Computed values

Cs4KAu4Br [P4/mmm] by r2SCAN+rVV10 → mean atomic volume 35.5 Å³/atom
rhombohedral BiAlO3 [R3c] by r2SCAN → high-frequency dielectric constant ε∞ (r2SCAN) 5.43
Y2O2Te [I4/mmm] by HSE06 → magnetic moment 0.00 μB/atom
Br6SnV2 [C2/m] by r2SCAN+rVV10 → mean atomic volume 29.1 Å³/atom